Simulation summary

orthorhombic BaPdSb2 (#63) was studied in WC, where its calculated E_gap equals 0.00 eV.

Within r²SCAN+SOC, orthorhombic Ir3Rh3Pt2Al8 (#42) (Fmm2-type order, 71% pairs of dissimilar atoms) (remark: doubtful: it includes the strain energy of another functional's geometry) is found to have a formation energy per atom of -1.04 eV per atom.

Nb6Cr (C2/m) (+3% biaxial strain in the (010) plane) was studied in DFT (r2SCAN), where its average volume per atom equals 17.5 Å^3/atom.

Within DFT (r2SCAN), CoRh3Bi4P4 (P1) (-2% biaxial strain in the (100) plane) is found to have an energy relative to the unstrained structure of 13.13 meV per atom and an average of the two in-plane principal stresses (tension taken as positive) of -5.524 GPa.